Calculated properties

With HSE06 hybrid DFT, we obtain for the H-decorated V_Ga near the SiO₂/polar-face GaN interface (depth 3.3 Å in the GaN, Ga-polar (0001) face against SiO₂, interface 1) (remark: one site in one model; this method missed its lab check) an isotropic N-14 hyperfine coupling of the atom with the most spin (charge state 0) of 15.8 MHz.